DFT results

When Ta3NbMo2 (P4/mmm) is calculated with DFT (LDA), the mean density of states in a window of roughly ±0.2 eV centred on EF is 0.888 states/eV per atom.
We ran r²SCAN+SOC on cubic ordered Ba0.5Sr0.5NbO3 (Fm-3m, #225) (at 7.5 GPa) and found that its mean density of states in a window of roughly ±0.2 eV centred on EF is 0.232 states/eV per atom.
We ran DFT-HSE06 on cubic ordered Zr0.5Ti0.5Zn2 (F-43m, #216) and found that its mean density of states in a window of roughly ±0.2 eV centred on EF is 0.281 states/eV per atom, its electron spin polarization in an energy window around EF is 1.10 % and its maximum site-projected spin moment is 1.630 Bohr magnetons.
We ran DFT-PBEsol on WSiC2 (R3m) and found that its mean density of states in a window of roughly ±0.2 eV centred on EF is 0.403 states/eV per atom, its average band velocity magnitude at EF is 3.447 10⁵ m/s, its VRH shear modulus G is 114.8 GPa, its aggregate Young's modulus Y (VRH) is 296.0 GPa, its stiffness matrix element C11 is 429.2 GPa and its stiffness matrix element C12 is 138.4 GPa.
We ran DFT-PBEsol on TaMo3N4 (P-3m1) and found that its mean density of states in a window of roughly ±0.2 eV centred on EF is 0.363 states/eV per atom, its VRH shear modulus G is 230.2 GPa, its aggregate Young's modulus Y (VRH) is 573.0 GPa, its stiffness matrix element C11 is 638.1 GPa, its stiffness matrix element C12 is 223.5 GPa and its stiffness matrix element C13 is 214.3 GPa.
When Si2Ge3C (Imm2) is calculated with MS-PBEl, the mean density of states in a window of roughly ±0.2 eV centred on EF is 0.022 states/eV per atom.
We ran DFT (LDA) on hexagonal HfZrCSe (P-6m2, #187) (same cell size and shape as HfZrCS) and found that its mean density of states in a window of roughly ±0.2 eV centred on EF is 0.160 states/eV per atom.
We ran DFT-r2SCAN on tetragonal Au2Cu (I4/mmm, #139) and found that its mean density of states in a window of roughly ±0.2 eV centred on EF is 0.282 states/eV per atom, its average band velocity magnitude at EF is 11.25 10⁵ m/s, its VRH shear modulus G is 25.57 GPa, its aggregate Young's modulus Y (VRH) is 72.71 GPa, its Poisson's ratio (Hill) is 0.422 and its speed of sound (longitudinal, polycrystalline) is 3.409 km s⁻¹.
We ran HSE12 on B20 CrGe and found that its mean density of states in a window of roughly ±0.2 eV centred on EF is 0.436 states/eV per atom, its electron spin polarization in an energy window around EF is -23.23 % and its maximum site-projected spin moment is 3.758 Bohr magnetons.
We ran BEEF-vdW on tetragonal LaCoP (I41md, #109) and found that its mean density of states in a window of roughly ±0.2 eV centred on EF is 1.004 states/eV per atom.
We ran r²SCAN+SOC on TiGeAs (I4mm) and found that its mean density of states in a window of roughly ±0.2 eV centred on EF is 0.345 states/eV per atom and its average band velocity magnitude at EF is 6.279 10⁵ m/s.
We ran DFT (LDA) on tetragonal V2ZnPd5 (I4/mmm, #139) and found that its mean density of states in a window of roughly ±0.2 eV centred on EF is 1.145 states/eV per atom, its electron spin polarization in an energy window around EF is 92.14 % and its maximum site-projected spin moment is 1.784 Bohr magnetons.
We ran DFT-PBEsol on orthorhombic SrYGa2 (Amm2, #38) (same cell size and shape as SrCaGa2) and found that its mean density of states in a window of roughly ±0.2 eV centred on EF is 0.778 states/eV per atom, its average band velocity magnitude at EF is 3.161 10⁵ m/s, its Drude plasma energy ħω_p averaged over directions is 2.979 eV and its ρ0λ averaged over transport directions is 20.70 10⁻¹⁶ Ω m².
When HfTiN (P4/nmm) is calculated with DFT (LDA), the mean density of states in a window of roughly ±0.2 eV centred on EF is 0.586 states/eV per atom.
When Pt4Zn (I4/m) is calculated with DFT-PBEsol, the mean density of states in a window of roughly ±0.2 eV centred on EF is 1.075 states/eV per atom, the VRH shear modulus G is 63.56 GPa, the aggregate Young's modulus Y (VRH) is 175.8 GPa, the stiffness matrix element C11 is 315.6 GPa, the stiffness matrix element C12 is 214.8 GPa and the stiffness matrix element C13 is 220.3 GPa.
We ran DFT (LDA) on tetragonal BiTeO (I4/mmm, #139) and found that its mean density of states in a window of roughly ±0.2 eV centred on EF is 0.151 states/eV per atom.